First-principles data

| crystal | symmetry | system | method | density of states within about 0.4 eV of the Fermi level [states/eV per atom] |
|---|---|---|---|---|
| Ga6Sr | P4/mmm | Hg(Ga) (3-fold site), 1 in 24 | r2SCAN | 0.274 |